DFT results

With hybrid DFT (HSE06), we obtain for Tl3RbCs2I6 (space group C2/m) (-3.6% biaxial strain in the (001) plane, other dimensions held) a mean distance to the nearest neighbour of 3.546 Å, a shortest distance from Cs to its first shell of neighbours of 3.742 Å and a longest distance from Cs to its first shell of neighbours of 3.753 Å. With MS-B86bl, we obtain for ordered Mg0.25Cd0.75Se0.25S0.25Te0.5 (space group Cm) a formation energy of -0.67 eV/atom. Calculations on C16H4Cl4N4 (space group P-1) (+0.5% biaxial strain in the (001) plane) with HSE06+D3(BJ) yield a calculated band gap of 2.34 eV. With DFT (r2SCAN), we obtain for Ni5Si (space group C2/m) a mean distance from the Ni site to its 12 nearest neighbours of 2.456 Å. With DFT (PBEsol), we obtain for monoclinic CdSiO3 (-1% uniaxial strain along [010]) (remark: without LO-TO splitting) a highest zone-center phonon frequency of 1117 cm-1. Calculations on Rb2Au6SnPb (space group R3m) with hybrid DFT (HSE06) (remark: doubtful: it includes the strain energy of another functional's geometry) yield a formation energy of -0.17 eV/atom. Calculations on BaLi4As2 (space group R-3m) with RPA@r2SCAN yield a formation energy of -0.98 eV/atom. Calculations on Ga2CuTe4 (space group I-42m) (started as Fmm2) with DFT-LDA yield a formation energy of -0.21 eV/atom.